Simulation summary

Formula, Symmetry, measured, Method, Result
Li2CdSiS4, "Pmn2_1, #31", "density 2.88 g/cm³ (orthorhombic, X-ray density)", r2SCAN, density 2.84 g/cm³; energy above competing phases -31 meV/atom; cohesive energy 3.73 eV/atom
PdGe, P4/nmm, -, r2SCAN, density 9.46 g/cm³; energy above competing phases 68 meV/atom; cohesive energy 4.34 eV/atom; states at Fermi level 0.21 per eV per atom
Fe2Co5, "C2/m, #12", -, r2SCAN, density 8.59 g/cm³; energy above competing phases 11 meV/atom; cohesive energy 4.82 eV/atom; states at Fermi level 0.70 per eV per atom
Ca7MgZr12O32, Cm, -, r2SCAN, density 4.32 g/cm³; energy above competing phases 82 meV/atom; cohesive energy 6.91 eV/atom
Fe10O11, "P-1, #2", -, r2SCAN+U, density 5.57 g/cm³; energy above competing phases 41 meV/atom
MnP-type MoAs, -, -, r2SCAN, density 8.72 g/cm³; energy above competing phases 43 meV/atom; cohesive energy 4.51 eV/atom; states at Fermi level 0.51 per eV per atom
FeCo3Al2, P-3m1, -, r2SCAN, density 7.02 g/cm³; energy above competing phases 26 meV/atom; cohesive energy 4.75 eV/atom; states at Fermi level 0.34 per eV per atom
Ta3V7Si6, "Cm, #8", -, r2SCAN, density 8.06 g/cm³; energy above competing phases 33 meV/atom; cohesive energy 5.88 eV/atom; states at Fermi level 0.50 per eV per atom
TiTaSe4, P2/m, -, r2SCAN+D4, density 6.71 g/cm³; energy above competing phases 4 meV/atom; states at Fermi level 0.38 per eV per atom
AgHg2BS4, "I-42m, #121", -, r2SCAN, density 6.44 g/cm³; energy above competing phases 38 meV/atom; cohesive energy 2.99 eV/atom
Y2Ir3Al, "R-3m, #166", -, r2SCAN, density 12.14 g/cm³; energy above competing phases -20 meV/atom; cohesive energy 6.52 eV/atom; states at Fermi level 0.47 per eV per atom
o-Mo9Se11, -, -, r2SCAN, density 6.45 g/cm³; energy above competing phases 60 meV/atom; cohesive energy 4.48 eV/atom; states at Fermi level 0.55 per eV per atom